Calculated properties

C interstitial at the asymmetric Σ27 (1 4̄ 1)/(1̄1 4̄ 5) grain boundary in fcc Rh (35.4° misorientation), ML-potential energy ranking 67 of 129 (1 = lowest energy), solute loading 1.09 atoms per nm²
functional: RPBE
remark: not checked against measurements
segregation energy from its most stable site in bulk Rh (negative if bound): -0.06 eV